formula, symmetry, theory, bulk modulus K [GPa]
TiNb5In2, No. 139, PET-OMAD-S (machine-learned potential), 134
CsLi2Bi, No. 59, DFT-PBEsol, 15
L12 ZrRh3, -, PET-OMAD-S (machine-learned potential), 212
CaPtNiSi2, No. 119, PET-OMat-S (machine-learned potential), 112
Ca2Ga4Se5S3, P1, DFT-PBEsol, 39
Ra4SO3, C2/m, DFT-PBEsol, 39
W2IrPt, No. 65, DFT (r2SCAN), 341
HfPdZn2, No. 216, MACE-MPA-0 (machine-learned potential), 126
Zr4SeS3, No. 107, PET-OMAD-S (machine-learned potential), 111
InGa4As5, I-4m2, GFN1-xTB (tight binding), 59
AgGa3As2Te2, No. 115, PET-MAD-S 1.6 (machine-learned potential), 53
half-Heusler LuPtBi, No. 216, DFT-PBEsol, 104